Simulation summary

1. monoclinic La₂Pt₄B (#11): DFT-r2SCAN interband imaginary permittivity ε″ at 0.5 eV 58, interband imaginary permittivity ε″ at 0.75 eV 46, interband imaginary permittivity ε″ at 1 eV 31, interband imaginary permittivity ε″ at 1.25 eV 25, interband imaginary permittivity ε″ at 1.5 eV 22, interband imaginary permittivity ε″ at 2 eV 15
2. monoclinic SrMg₁₁Rh (#12): DFT-r2SCAN interband imaginary permittivity ε″ at 3 eV 6.7, interband imaginary permittivity ε″ at 5 eV 1.8
3. Y8Ge3PS4 (R-3m): DFT-r2SCAN interband imaginary permittivity ε″ at 0.5 eV 4.3, interband imaginary permittivity ε″ at 0.75 eV 5.8, interband imaginary permittivity ε″ at 1 eV 6.6, interband imaginary permittivity ε″ at 1.25 eV 9.5, interband imaginary permittivity ε″ at 1.5 eV 11, interband imaginary permittivity ε″ at 2 eV 9.4
4. monoclinic Hf₂Se₃ (#15): DFT-r2SCAN interband imaginary permittivity ε″ at 0.5 eV 7.5, interband imaginary permittivity ε″ at 0.75 eV 4.7, interband imaginary permittivity ε″ at 1 eV 14, interband imaginary permittivity ε″ at 1.25 eV 17, interband imaginary permittivity ε″ at 1.5 eV 13, interband imaginary permittivity ε″ at 2 eV 3.8
5. orthorhombic HfGaGe (#63): DFT-r2SCAN interband imaginary permittivity ε″ at 3 eV 21, interband imaginary permittivity ε″ at 5 eV 13
6. ScGaSn2 (P4/mmm): DFT-r2SCAN interband imaginary permittivity ε″ at 0.5 eV 103, interband imaginary permittivity ε″ at 0.75 eV 85, interband imaginary permittivity ε″ at 1 eV 63, interband imaginary permittivity ε″ at 1.25 eV 47, interband imaginary permittivity ε″ at 1.5 eV 39, interband imaginary permittivity ε″ at 2 eV 25
7. NiGa4 (Im-3m): DFT-r2SCAN interband imaginary permittivity ε″ at 0.5 eV 53, interband imaginary permittivity ε″ at 0.75 eV 41, interband imaginary permittivity ε″ at 1 eV 22, interband imaginary permittivity ε″ at 1.25 eV 17, interband imaginary permittivity ε″ at 1.5 eV 14, interband imaginary permittivity ε″ at 2 eV 20
8. tetragonal Ca₂Cu₄ZnGe₃ (#115): DFT-r2SCAN interband imaginary permittivity ε″ at 3 eV 7.0, interband imaginary permittivity ε″ at 5 eV 7.3
9. CaLa4Mg2 (R-3m): DFT-r2SCAN interband imaginary permittivity ε″ at 0.5 eV 81, interband imaginary permittivity ε″ at 0.75 eV 52, interband imaginary permittivity ε″ at 1 eV 37, interband imaginary permittivity ε″ at 1.25 eV 31, interband imaginary permittivity ε″ at 1.5 eV 31, interband imaginary permittivity ε″ at 2 eV 19
10. hexagonal HfRu₆P₄ (#187): DFT-r2SCAN interband imaginary permittivity ε″ at 3 eV 18, interband imaginary permittivity ε″ at 5 eV 13
11. AgZn15 (P-6m2): DFT-r2SCAN interband imaginary permittivity ε″ at 3 eV 13, interband imaginary permittivity ε″ at 5 eV 1.7
12. orthorhombic YRhAl₂ (#63): DFT-r2SCAN interband imaginary permittivity ε″ at 3 eV 12, interband imaginary permittivity ε″ at 5 eV 7.3
13. hexagonal Y₃Mg₃PtGe₂ (#189): DFT-r2SCAN interband imaginary permittivity ε″ at 0.5 eV 23, interband imaginary permittivity ε″ at 0.75 eV 24, interband imaginary permittivity ε″ at 1 eV 28, interband imaginary permittivity ε″ at 1.25 eV 18, interband imaginary permittivity ε″ at 1.5 eV 18, interband imaginary permittivity ε″ at 2 eV 20
14. orthorhombic TaNbBeB (#38): DFT-r2SCAN interband imaginary permittivity ε″ at 3 eV 15, interband imaginary permittivity ε″ at 5 eV 14
15. cubic Ca₁₂MgZn₆ (#204): DFT-r2SCAN interband imaginary permittivity ε″ at 3 eV 2.5, interband imaginary permittivity ε″ at 5 eV 3.1
16. orthorhombic LaRuGa₄ (#51): DFT-r2SCAN interband imaginary permittivity ε″ at 0.5 eV 23, interband imaginary permittivity ε″ at 0.75 eV 20, interband imaginary permittivity ε″ at 1 eV 24, interband imaginary permittivity ε″ at 1.25 eV 26, interband imaginary permittivity ε″ at 1.5 eV 28, interband imaginary permittivity ε″ at 2 eV 25
17. hexagonal HfZrAu₂Ga₂ (#187): DFT-r2SCAN interband imaginary permittivity ε″ at 0.5 eV 0.39, interband imaginary permittivity ε″ at 0.75 eV 12, interband imaginary permittivity ε″ at 1 eV 29, interband imaginary permittivity ε″ at 1.25 eV 21, interband imaginary permittivity ε″ at 1.5 eV 20, interband imaginary permittivity ε″ at 2 eV 26
18. tetragonal BaPd₂InGe (#129): DFT-r2SCAN interband imaginary permittivity ε″ at 0.5 eV 64, interband imaginary permittivity ε″ at 0.75 eV 47, interband imaginary permittivity ε″ at 1 eV 37, interband imaginary permittivity ε″ at 1.25 eV 21, interband imaginary permittivity ε″ at 1.5 eV 16, interband imaginary permittivity ε″ at 2 eV 12
19. tetragonal La₂Pt₄Zn₃Sn (#115): DFT-r2SCAN interband imaginary permittivity ε″ at 3 eV 11, interband imaginary permittivity ε″ at 5 eV 6.8
20. cubic Rh₃Si₇ (#229): DFT-r2SCAN interband imaginary permittivity ε″ at 0.5 eV 14, interband imaginary permittivity ε″ at 0.75 eV 8.5, interband imaginary permittivity ε″ at 1 eV 7.9, interband imaginary permittivity ε″ at 1.25 eV 11, interband imaginary permittivity ε″ at 1.5 eV 9.1, interband imaginary permittivity ε″ at 2 eV 15
21. monoclinic Ti₃Ni₇ (#12): DFT-r2SCAN interband imaginary permittivity ε″ at 0.5 eV 43, interband imaginary permittivity ε″ at 0.75 eV 44, interband imaginary permittivity ε″ at 1 eV 42, interband imaginary permittivity ε″ at 1.25 eV 34, interband imaginary permittivity ε″ at 1.5 eV 35, interband imaginary permittivity ε″ at 2 eV 37
22. tetragonal CaLaNiO₄ (#107): r²SCAN+U interband imaginary permittivity ε″ at 3 eV 1.5, interband imaginary permittivity ε″ at 5 eV 0.87
23. monoclinic Y₂Pd₂Al₃ (#12): DFT-r2SCAN interband imaginary permittivity ε″ at 3 eV 8.2, interband imaginary permittivity ε″ at 5 eV 7.5
24. Y2PdSi (Amm2): DFT-r2SCAN interband imaginary permittivity ε″ at 3 eV 8.3, interband imaginary permittivity ε″ at 5 eV 8.0